## SnIn3PSe3 (P3m1)
r2SCAN with independent particles and HSE06's gap results
polarization-dependent absorption edge shift: 1.06 eV

## shannonite dilead oxide carbonate, gap: HSE06, wavelength: 589, thickness: 500
r2SCAN+rVV10 with independent particles and HSE06's gap results
polarization-dependent absorption edge shift: 0.26 eV
α(589 nm): 0.00 per μm
theoretical maximum solar cell efficiency for a film 500 nm thick: 0.0 %
IPA optical dielectric constant: 4.38
Abbe no.: 23.4